First-principles data

TaN(101̄1) surface reaction Ta(NH)Br₄* → Ta(NH)Br₃* + Br* (ε phase, N-terminated slab) by harmonic transition-state theory on rev-vdW-DF2 (remark: this method missed its lab check on barriers) -> lg(k_fwd/s⁻¹) at 200 °C 12.0, lg(k_fwd/s⁻¹) at 300 °C 12.0, lg(k_fwd/s⁻¹) at 400 °C 12.1, log10 of the backward rate constant in site⁻¹ s⁻¹ at 300 °C and unit coverages 1.9
gas-phase dissociative electron attachment e⁻ + TMDSO → CH3SiH(O)CH3⁻ + SiHMe2, parent molecule: 1,1,3,3-tetramethyldisiloxane by CCSD(T)//ωB97X-D3(BJ) (remark: not checked against measurements) -> thermochemical threshold at 0 K 2.73 eV